First-principles data

At the r²SCAN level, Y3Rh2Pd in No. 123 shows an interband contribution to ε2 at 3 eV of 8.5 and an interband contribution to ε2 at 5 eV of 8.7. At the r²SCAN level, TiNb2Pd in No. 216 shows an interband contribution to ε2 at 0.5 eV of 101, an interband contribution to ε2 at 0.75 eV of 95, an interband contribution to ε2 at 1 eV of 79, an interband contribution to ε2 at 1.25 eV of 62, an interband contribution to ε2 at 1.5 eV of 59 and an interband contribution to ε2 at 2 eV of 51. At the r²SCAN level, BaCu5Ga7 in No. 44 shows an interband contribution to ε2 at 3 eV of 13 and an interband contribution to ε2 at 5 eV of 6.8. According to r²SCAN, HfSb in No. 63 has an interband contribution to ε2 at 3 eV of 15 and an interband contribution to ε2 at 5 eV of 15. At the r²SCAN level, Ti5C4N in No. 71 shows an interband contribution to ε2 at 0.5 eV of 22, an interband contribution to ε2 at 0.75 eV of 15, an interband contribution to ε2 at 1 eV of 12, an interband contribution to ε2 at 1.25 eV of 9.9, an interband contribution to ε2 at 1.5 eV of 10 and an interband contribution to ε2 at 2 eV of 15. According to r²SCAN, La2Ru2Ga3 in No. 2 has an interband contribution to ε2 at 3 eV of 16 and an interband contribution to ε2 at 5 eV of 8.3. According to r2SCAN+rVV10, Y4AuTeSe2 in No. 10 has an interband contribution to ε2 at 0.5 eV of 33, an interband contribution to ε2 at 0.75 eV of 29, an interband contribution to ε2 at 1 eV of 24, an interband contribution to ε2 at 1.25 eV of 14, an interband contribution to ε2 at 1.5 eV of 12 and an interband contribution to ε2 at 2 eV of 8.2. According to r²SCAN, RhPdGe2 in No. 26 has an interband contribution to ε2 at 0.5 eV of 30, an interband contribution to ε2 at 0.75 eV of 17, an interband contribution to ε2 at 1 eV of 19, an interband contribution to ε2 at 1.25 eV of 23, an interband contribution to ε2 at 1.5 eV of 23 and an interband contribution to ε2 at 2 eV of 21. According to r²SCAN, Cu3SbS4 in P-43m has an interband contribution to ε2 at 0.5 eV of 22, an interband contribution to ε2 at 0.75 eV of 15, an interband contribution to ε2 at 1 eV of 6.8, an interband contribution to ε2 at 1.25 eV of 3.6, an interband contribution to ε2 at 1.5 eV of 3.7 and an interband contribution to ε2 at 2 eV of 5.5. At the r²SCAN level, CaCoSi3 in No. 107 shows an interband contribution to ε2 at 3 eV of 14 and an interband contribution to ε2 at 5 eV of 11. At the r²SCAN level, ZrAu3Zn in No. 12 shows an interband contribution to ε2 at 3 eV of 15 and an interband contribution to ε2 at 5 eV of 11. According to r²SCAN, CaTaAs2 in No. 166 has an interband contribution to ε2 at 3 eV of 9.0 and an interband contribution to ε2 at 5 eV of 12.